{"compound": "phi-AgIn₂", "space_group": "I4/mcm", "method": "DFT-r2SCAN", "density of states at the Fermi level [per eV per atom]": 0.38}
{"compound": "orthorhombic NaNi₄O₁₂P₃", "space_group": "Pnnm", "method": "r²SCAN+U", "hole effective mass along the c axis [m₀]": 0.90}
{"compound": "hexagonal B₃IrU", "space_group": "P6₃/mmc", "method": "DFT-r2SCAN", "net magnetic moment μ [μB/atom]": 0.3}
{"compound": "BaRhRuO6", "space_group": "P312", "method": "DFT-r2SCAN", "EFG Vzz (Ru) [×10²¹ V/m²]": 0.86, "asymmetry parameter of the electric field gradient at Ru": 0.00, "magnitude of CQ(Ru) [MHz]": 9.60, "position of the highest-frequency peak in the ruthenium NQR spectrum [MHz]": 2.88, "EFG Vzz (O) [×10²¹ V/m²]": -5.39, "asymmetry parameter of the electric field gradient at O": 0.70}
{"compound": "rhombohedral CaLi₃MnN₃", "space_group": "R-3", "method": "DFT-r2SCAN", "dE_g/dP [meV/GPa]": -8.4, "theoretical ∂Eg/∂(ln V) [eV]": 0.78, "theoretical volume deformation potential of the minimum direct band gap [eV]": 0.75, "log-log slope of magnetic moment versus volume": 0.74, "bulk modulus [GPa]": 92.7}
{"compound": "TaNb2Sn", "space_group": "P4/mmm", "method": "DFT-r2SCAN", "number of 5p electrons per tin atom in filled states": 2.8, "centre of gravity of the occupied Sn 5p states with respect to the Fermi energy [eV]": -3.40}
{"compound": "cubic As₂PZn₄", "space_group": "Fd-3m", "method": "DFT-r2SCAN", "Im ε_inter at ħω = 3 eV": 12, "Im ε_inter at ħω = 5 eV": 11}
{"compound": "monoclinic Cl₆CsK", "space_group": "P2/m", "method": "r²SCAN+rVV10", "volume per atom [Å3/atom]": 28}
{"compound": "ZrNiZn", "space_group": "P-62m", "method": "DFT-r2SCAN", "reflectance at 450 nm [%]": 59, "reflectance at 550 nm [%]": 59, "reflectance at 633 nm [%]": 59, "reflectance at 650 nm [%]": 59}
{"compound": "CsIrZnH6", "space_group": "P312", "method": "DFT-r2SCAN", "mn* parallel to the (001) plane [m₀]": 1.1, "conduction-band effective mass along c [m₀]": 1.5}
{"compound": "Sc4FeAl3", "space_group": "P4/mmm", "method": "DFT-r2SCAN", "K0 [GPa]": 81}
{"compound": "orthorhombic O₈TaTlZr₂", "space_group": "Cmmm", "method": "DFT-HSE06", "theoretical band gap Eg [eV]": 3.2}
{"compound": "orthorhombic Sn₁₃Sr₃", "space_group": "Amm2", "method": "DFT-r2SCAN", "N_4d(EF) of Sr in states/(eV·Sr atom)": 0.32, "N_5s(EF) of Sn in states/(eV·Sn atom)": 0.069, "N_5p(EF) of Sn in states/(eV·Sn atom)": 0.38}
{"compound": "rhombohedral AuCa₂ClO₂", "space_group": "R-3m", "method": "DFT-HSE06", "theoretical smallest direct gap [eV]": 4.03, "theoretical band gap in the presence of spin-orbit coupling [eV]": 3.71, "theoretical minimum vertical band gap in the presence of SOC [eV]": 3.71}
{"compound": "tetragonal Br₅ClCs₂Pa", "space_group": "I4mm", "method": "r²SCAN+rVV10", "Pa-site μ_spin magnitude (incl. SOC) [Bohr magnetons]": 0.86, "total spin magnetic moment with spin-orbit coupling [μB per formula unit]": 0.94}
{"compound": "HfVRh6", "space_group": "P4/mmm", "method": "DFT-r2SCAN", "magnitude of CQ(V) [MHz]": 0.564, "position of the highest-frequency peak in the vanadium NQR spectrum [MHz]": 0.121}